compound; symmetry; functional; number of 4d electrons per yttrium atom in filled states; normalized first moment of the occupied Y 4d projected density of states about E_F [eV]; number of 3d electrons per copper atom in filled states; normalized first moment of the occupied Cu 3d projected density of states about E_F [eV]
Cu5 Mg16 Y5; Cmcm; r2SCAN; 2.5; -1.60; 9.8; -3.23